First-principles data

1. InGaZnO4 (IGZO) (P2/m), V_O-Al_Ga associate, ordered cation arrangement, at the O site with 1 Ga and 3 In nearest neighbours, mean distance 2.15 Å, net magnetization 1 μB in charge state +1 and 0 μB in charge state 0, metastable structure in charge state 0: DD-r²SCAN + one-dimensional multiphonon theory with HSE06 coupling (remark: one charge is never the lowest (negative U); the pair isn't bound at some charges; near or past the s-wave limit, so it only shows fast capture; such values missed their lab check badly, and real capture can be far faster) direct multiphonon electron capture cross-section at 300 K, charge state +1 2.8e-12 cm²
2. wurtzite GaN (P63mc), Ge on N's site, net spin 2 μB at charge +1 and 1 μB at charge 0: HSE06 + one-dimensional multiphonon theory (remark: from an extrapolated curve; such values missed their lab check badly, and real capture can be far faster) σp (direct multiphonon, 300 K, q = 0) 1.3e-17 cm², σp (direct multiphonon, 150 K, q = 0) 7e-18 cm², σp (direct multiphonon, 450 K, q = 0) 3.2e-17 cm², hole trapping coefficient at 300 K via direct multiphonon emission, trap charge state 0 prior to capture 1.3e-10 cm³/s, local Arrhenius activation energy of the cross-section for capturing a hole at charge 0, near 300 K 0.04 eV
3. 4H-silicon carbide, Ag_i defect, total magnetic moment 1 μB for q = +2 and 0 μB for q = +1, metastable configuration at q = +1: HISS + one-dimensional multiphonon theory with HSE06 coupling (remark: from an extrapolated curve; such values missed their lab check badly, and real capture can be far faster) σp (direct multiphonon, 300 K, q = +1) 1.4e-18 cm²
4. α-quartz silica (P3221), Se_O defect, total magnetic moment 1 μB for q = -1 and 0 μB for q = -2, metastable configuration at q = -1: r²SCAN + one-dimensional multiphonon theory with HSE06 coupling (remark: one charge is never the lowest (negative U); the repulsion is overstated; such values missed their lab check badly, and real capture can be far faster) direct multiphonon electron capture cross-section at 300 K, charge state -1 4.5e-23 cm²
5. baddeleyite (zirconia), Hg_Zr defect, N↑ − N↓ equivalent to 1 μB at q = -3 and 0 μB at q = -4: HISS + one-dimensional multiphonon theory with HSE06 coupling (remark: one charge is never the lowest (negative U); it has rearranged away from the named sites; other routes probably dominate; the repulsion is overstated; such values missed their lab check badly, and real capture can be far faster) direct multiphonon electron capture cross-section at 300 K, charge state -3 6.1e-22 cm²
6. m-hafnium oxide, H_i-La_Hf associate, total magnetic moment 1 μB for q = -1 and 0 μB for q = -2, metastable configuration at q = -1: r²SCAN + one-dimensional multiphonon theory with HSE06 coupling (remark: one charge is never the lowest (negative U); depends on where the coupling is taken; such values missed their lab check badly, and real capture can be far faster) direct multiphonon electron capture cross-section at 300 K, charge state -1 6.4e-18 cm²
7. β-Ga2O3 (C2/m), interstitial C, net spin 1 μB at charge +1 and 0 μB at charge 0, in a metastable form at charge +1: HSE06 + one-dimensional multiphonon theory (remark: one charge is never the lowest (negative U); other routes probably dominate; such values missed their lab check badly, and real capture can be far faster) direct multiphonon electron capture cross-section at 300 K, charge state +1 2.2e-16 cm², direct multiphonon electron capture cross-section at 150 K, charge state +1 4.9e-16 cm², direct multiphonon electron capture cross-section at 450 K, charge state +1 1.3e-16 cm², electron capture coefficient Cn at 300 K by direct multiphonon capture, initial charge state +1 4.8e-09 cm³/s, Eσ for electron capture near 300 K, initial charge state q = +1 -0.03 eV
8. beta-silicon nitride (P63/m), O_i-H_i associate, N↑ − N↓ equivalent to 0 μB at q = +1 and 1 μB at q = 0: HSE06 + one-dimensional multiphonon theory (remark: one charge is never the lowest (negative U); the carrier changes its orbital on the way; such values missed their lab check badly, and real capture can be far faster) σp (direct multiphonon, 300 K, q = 0) 1.7e-22 cm², σp (direct multiphonon, 450 K, q = 0) 9e-21 cm², hole trapping coefficient at 300 K via direct multiphonon emission, trap charge state 0 prior to capture 2e-15 cm³/s, local Arrhenius activation energy of the cross-section for capturing a hole at charge 0, near 300 K 0.27 eV